Formula & Case & Theory & Remark & Binding energy E$_b$ of the molybdenum 3d5/2 level with respect to the Fermi energy after calibration to one experimental line [eV] & Mo 3d5/2 chemical shift referenced to the substrate's own Mo 3d5/2 line [eV] \\
\hline
Mo(110) with one threefold-site O atom per two top-layer Mo atoms (2×1 periodicity) & surface Mo atom (bonded to 2 O and 10 Mo, and to Br of the adsorbate; 1.1 Å below the adsorbate-free surface's top heavy atom) beside reacted HBr (split into Br (on Mo) and H (on Mo)), adsorbed at an areal density of 0.89/nm² & PBEsol ΔSCF on r2SCAN+rVV10 geometries & other products may be lower & 228.28 & 0.39 \\